DFT results

At the BLYP level, RbKNaSb in P63mc shows a hole mass (harmonic mean over directions) of 0.679 m_e, a shear modulus (Hill average) of 7.01 GPa, a Young's modulus (Hill average) of 17.40 GPa, an elastic constant C11 of 24.32 GPa and an elastic constant C12 of 8.53 GPa.